First-principles data

With r²SCAN, we obtain for a neutral C interstitial in Ta7Mo (P-1) (32-atom cell) a density of states N(E) averaged over approximately E$_F$ ± 0.4 eV of 1.000 states/eV per atom. Calculations on cubic neodymium mononitride (Fm$\bar{3}$m) with HSEsol yield a net magnetization of 1.50 μB per atom. As measured, it has a saturation moment per atom of 1.55 μB (NaCl type, 0 K). Calculations on the (100) face of tetragonal Fe$_2$Y$_3$B$_2$N$_3$ (I4/mmm) (t$_{film}$ = 3.4 Å) with r²SCAN yield a net magnetization of 0.42 μB per atom. With evGW0@r2SCAN, we obtain for Sn substituting for Si in HfGe2Si3N8 (R-3m) (1 in 6) a calculated maximum bandgap in the neighbourhood of the Fermi energy of 2.363 eV and a calculated ε(lowest unoccupied) − ε(highest occupied) of 2.363 eV.